r2SCAN with HSE06 band edges predicts that Sc5Si3 on Si(001), with segregated S (remark: this method failed its lab check) has an electron barrier of 0.21 eV and a hole barrier of 0.91 eV.

r2SCAN+rVV10 gives the Pd(001)–InTaO4(−111) interface (remark: this method failed a lab check: a work of adhesion's change between two substrates) a work of separation of 1.29 J/m², a work of adhesion (at most twice the metal's surface energy) of 1.29 J/m² and a contact angle of 113 degrees.